Calculated properties

- oxygen interstitial (O_i) in a-In-Ga-Zn-O with In:Ga:Zn = 3:2:1, at a site where it rests at charge 0 as a peroxide ion, with O bonded to In at 2.11 Å, In at 2.34 Å, In at 2.56 Å, and O bonded to In at 2.17 Å, In at 2.26 Å, In at 2.31 Å, Fermi level at the conduction band minimum, against ½O2: DD-PBE0 (remark: a learned potential made the glass; not checked against measurements, and a related check on crystals missed; a single hole may be bound too weakly; one site in one model; includes a lasting rearrangement of the glass) E^f (q = -1) 0.04 eV
- the reaction Co(acac)2* + H* → Co(acac)* + Hacac* on Si-terminated CoSi2(111) precovered with 8.1 H per nm², 1.49 nm² cell, Hacac: acetylacetone (enol), acac: acetylacetonate: RPBE//rev-vdW-DF2 (remark: the layer has a lower arrangement that the search missed; the barrier may be too high, as the path starts above the reactants' lowest state; DFT didn't follow the whole path; the clean surface's cell may differ in width; the clean surface's value is doubtful) transition-state energy relative to that on the clean surface, both referenced to the gas phase 0.55 eV
- bare Cu(111) surface, reaction TaCl5 → TaCl4* + Cl* (dissociative adsorption), 0.88 nm² cell: r2SCAN+rVV10 TS bond length of the Ta–Cl bond that is cleaved 3.08 Å, lower bound on the imaginary mode frequency at the first-order saddle point 92 cm-1
- gas-phase abstraction by OH from Zr(N(CH₃)₂)4, giving Zr(CH₃NCH₂)(N(CH₃)₂)3 + H₂O: ωB97X-D3(BJ) Zr Hirshfeld charge (first product) 0.63 e, new O–H bond length in the second product 0.96 Å, Mayer bond order of the new O-H bond in the second product 1.00, Hirshfeld charge on O in the second product -0.33 e
- Ru(0001), with a quarter layer of O in hcp hollows (2×2), recoil ejection of Ru from the surface, kick along the outward normal to the Ru atom, which has 9 Ru-Ru bonds to the surface and lies 1.23 Å below the highest atom, 1.01 nm² cell at 0 K: PBEsol on r2SCAN geometries (remark: the same calculation in r2SCAN missed its lab check on differences between elements' cohesive energies) neutral Ru removal energy at frozen geometry 9.14 eV
- [Co(C₃H₄N₂)(H₂O)₅]3+ cation in aqueous media, octahedral, singlet, ligand bound by 1 ring N, protonated at ring N; ligand, in any protonation state: imidazole: B3LYP-D4/C-PCM with 12 explicit outer waters (remark: a species may have a lower form) mean coordination bond length ⟨Co–N(ring)⟩ 1.915 Å, mean bond length ⟨Co–O_w⟩ 1.921 Å, number of H-bonds donated to outer-shell waters 10, hydrogen-bond number N_HB (donor: outer waters, acceptor: solute) 0.00
- the reaction Rh(chd)* + O* → Rh(cyclo[CH2CHCHCHCHCH])* + OH* on Rh(100), chd: 1,3-cyclohexadiene: r2SCAN+rVV10//rev-vdW-DF2 (remark: this method puts whole depositions too far uphill; a bond is so stretched that an adsorbate may be little more than its pieces) reaction energy relative to isolated adsorbed species, without coadsorbate interactions -0.68 eV
- third intermediate in the aqueous cleavage of the Si-N bond of Si(NHSiH3)2F-NHSiH3 (a cluster model of silicon nitride) by water (helped by acetic acid), 3 further explicit waters, etchant at 1 mol/L, associative path; at this point: adduct: B3LYP-D4/C-PCM distance between the central Si and the leaving N 2.022 Å, d(Si–O) of the new bond 1.683 Å, angle of the new bond relative to the bond to the leaving group 86 degrees